With HSE06 hybrid DFT, we obtain for V_O near the m-HfO2(001)/a-SiO2 interface (interface 1, depth 3.4 Å into a-SiO2, 2 silicon neighbors) (remark: one site in one model; a metastable level; this method missed its lab check) an Et − EV (+2/+1, m-HfO2) of 2.62 eV, a thermodynamic transition level (+2/+1) below the monoclinic HfO2 CBM of 3.06 eV, a thermodynamic charge-state transition energy (+2/+1) measured from the valence band top of amorphous SiO2 of 3.17 eV, a (+2/+1) charge transition level below the CBM of amorphous SiO2 of 4.30 eV, an Et − EV (+1/0, m-HfO2) of 1.97 eV and a thermodynamic transition level (+1/0) below the monoclinic HfO2 CBM of 3.71 eV.